When BaNp₂F₁₁ (Ibam, no. 72) is calculated with HSE, the calculated band gap is 0.20 eV.
We ran HSE on Rb6MgF8 (Fm-3m) and found that its calculated band gap is 6.79 eV.
We ran r²SCAN on Ni₆In₂N (Fm3̄m, no. 225) and found that its calculated band gap is 0.00 eV.
We ran r²SCAN on NaAmMo₂O₈ (I4̄, no. 82) and found that its calculated band gap is 0.80 eV.
When C₇H₇ClN₄O (P1̄, no. 2) is calculated with r2SCAN+rVV10, the calculated band gap is 3.40 eV.
We ran r²SCAN on Cs₃SrCu₂(SCN)₇ (I4̄2m, no. 121) and found that its calculated band gap is 3.29 eV.
We ran r2SCAN+rVV10 on RbCuTeSe₃ (P2₁/m, no. 11) and found that its calculated band gap is 0.00 eV.
We ran r²SCAN on La2CrNi3As4 (P-4m2) and found that its calculated band gap is 0.00 eV.